DFT results

With HSE12s, we obtain for the (10-10) surface of NaN3 (space group R-3m) (7.4 Å film) a calculated band gap of 2.45 eV.
With r2SCAN, we obtain for a substitutional molybdenum impurity (site 3 of 3) in open-framework Si (Si24) (site fraction 1/36) a lattice constant a of 3.837 Å, a lattice constant b of 10.76 Å, a lattice constant c of 12.76 Å, a mean distance from the doped site to its 4 nearest neighbours of 2.450 Å and a change in volume per atom of 1.152 %.
Calculations on Be3Mn4Si3O12Se (space group P-43n, cubic) with r2SCAN (remark: not the ground state) yield a bulk modulus of 124 GPa.
Calculations on a Cr4GeC2As(11-20) slab (space group P-6m2, hexagonal) (7.3-Å-thick slab) with PET-OMat-S (machine-learned potential) yield a surface energy of 1.93 J/m2.
With PET-MAD-S 1.6 (machine-learned potential), we obtain for a Ti5AuIn4(101) slab (space group P4/mmm, tetragonal) (11.7-Å-thick slab) a surface energy of 1.62 J/m2.
With AM05, we obtain for neutral rhodium on the platinum site in RhPtAl2 (space group Cmmm, orthorhombic) (32 atoms/cell) a density of states within about 0.4 eV of the Fermi level of 0.318 states/eV per atom.
Calculations on LuPdPb (space group P-62m, hexagonal) with r2SCAN (remark: doubtful: the k-mesh, or the interpolation on it, may be too coarse) yield a lattice constant a of 7.666 Å and a lattice constant c of 3.854 Å.
Calculations on a germanium atom occupying a vanadium lattice site in AlVO4 (space group F-43m, cubic) (site fraction 1/4) with HSE06 (remark: doubtful: the run may have ended in a false, metastable or unconverged electronic or spin state) yield a calculated widest gap near the Fermi level of 4.233 eV and a calculated gap between filled and empty levels of 0.354 eV.
Calculations on the (100) surface of Y2Sc3GaN6 (space group C2/m) (20.6 Å film) with HISS yield an ionization energy of 3.78 eV.
Calculations on a silver atom occupying a magnesium lattice site (site 3 of 3) in Ba2Mg4Sn3Ge (space group C222, orthorhombic) (site fraction 1/12) with r2SCAN yield a density of states within about 0.4 eV of the Fermi level of 0.319 states/eV per atom.
Calculations on neutral cadmium on the tin site in Cd2SnSiO6 (space group R3, rhombohedral) (40 atoms/cell) with HSE06 yield a calculated widest gap near the Fermi level of 1.711 eV, a calculated gap between filled and empty levels of 1.185 eV, a net spin moment of the cell of 2 μB and a largest spin moment on one atom of 0.293 μB.
Calculations on a magnesium atom occupying a copper lattice site in BeCu2I4 (space group I-42m, tetragonal) (site fraction 1/10) with SOGGA yield a calculated widest gap near the Fermi level of 1.749 eV and a calculated gap between filled and empty levels of 0.000 eV.
With SCAN, we obtain for neutral lithium on the potassium site in KLiMgO2 (space group C2/m, monoclinic) (30-atom cell, μ_i = μ_i(pure element)) (remark: doubtful: it includes the strain energy of another functional's geometry) a formation energy of -0.06 eV.
Calculations on a tellurium atom occupying a gallium lattice site in wurtzite GaAs (space group P6_3mc, hexagonal) (site fraction 1/18) with r2SCAN yield a calculated gap between filled and empty levels of 0.000 eV.
With r2SCAN+SOC, we obtain for Se substituting for Sb in a sheet of GeSbTe3 (1 in 8) a density of states within about 0.4 eV of the Fermi level of 0.437 states/eV per atom.
With HLE17, we obtain for an indium atom occupying a titanium lattice site in LiNbO3-type MgTiO3 (space group R3c, rhombohedral) (site fraction 1/8) a net spin moment of the cell of 1 μB and a largest spin moment on one atom of 0.163 μB.
Calculations on SrCoNiP2 (space group I-4m2) with PBEsol yield a density of states within about 0.2 eV of the Fermi level of 0.831 states/eV per atom, a spin polarisation near the Fermi level of -10.85 %, a shear modulus (Hill average) of 41.53 GPa, a Young's modulus (Hill average) of 107.4 GPa, an elastic constant C11 of 192.3 GPa and an elastic constant C12 of 37.12 GPa.
Calculations on BaAl4O7 (space group C2/c, monoclinic) with BEEF-vdW yield a calculated widest gap near the Fermi level of 3.983 eV and a calculated gap between filled and empty levels of 3.983 eV.
Calculations on the neutral copper interstitial in YGaAl6N8 (space group P-42m, tetragonal) (32-atom cell, μ_i = μ_i(pure element)) with LDA (remark: doubtful: it includes the strain energy of another functional's geometry) yield a formation energy of 5.20 eV.
With r2SCAN, we obtain for a phosphorus atom occupying a selenium lattice site in Cs2Pt3Se4 (space group Fmmm, orthorhombic) (site fraction 1/16) a substitution energy of 0.91 eV.
With r2SCAN+rVV10, we obtain for La2Au4AgGa3 (space group C222, orthorhombic) a density of states within about 0.4 eV of the Fermi level of 0.537 states/eV per atom.
Calculations on a Np2Pt2In(100) slab (space group P4/mbm, tetragonal) (11.4-Å-thick slab) with LDA yield a density of states within about 0.2 eV of the Fermi level of 3.462 states/eV per atom, a spin polarisation near the Fermi level of 83.74 % and a largest spin moment on one atom of 3.891 μB.
With PBEsol, we obtain for Sb2ScAlO6 (space group R3m, rhombohedral) a volume of 12.8 Å³/atom.
With HSE06, we obtain for ZrTi5Co4Si6 (space group Amm2, orthorhombic) a calculated band gap of 0.00 eV.
Calculations on HfZrCN (space group P3m1, trigonal) with BEEF-vdW yield a calculated band gap of 0.00 eV.
Calculations on Al substituting for Zn (next to 3 Pt and 5 Zn) in Ca3Pt4Zn7 (space group P-1) (1 in 14) with SevenNet-0 (machine-learned potential) yield a substitution energy of -0.65 eV.
With r2SCAN, we obtain for a zinc atom occupying a platinum lattice site (site 1 of 5) in Pt7Ag5 (space group Pmm2, orthorhombic) (site fraction 1/21) a density of states within about 0.4 eV of the Fermi level of 0.621 states/eV per atom.
Calculations on the (11-20) surface of MgCd3Se3Te (space group P3m1) (6.5 Å film) with HSE06 yield a mean distance to the nearest neighbour of 2.608 Å, a distance between the film's outermost nuclei of 5.088 Å and a shortest distance between two atoms of 2.509 Å.
Calculations on Ti2As (space group P31m, trigonal) with PBEsol yield a density of states within about 0.4 eV of the Fermi level of 0.974 states/eV per atom.
With HSE06, we obtain for an Y4RhNi(001) slab (space group C2/c, monoclinic) (5.0-Å-thick slab) a density of states within about 0.2 eV of the Fermi level of 0.691 states/eV per atom.
With r2SCAN+SOC, we obtain for Ca2AgCu4As3 (space group C222, orthorhombic) a density of states within about 0.4 eV of the Fermi level of 0.285 states/eV per atom.
With LDA, we obtain for a selenium atom occupying an oxygen lattice site (2-fold site) in MgVO3 (space group Cmcm, orthorhombic) (site fraction 1/18) a net spin moment of the cell of 6 μB and a largest spin moment on one atom of 1.212 μB.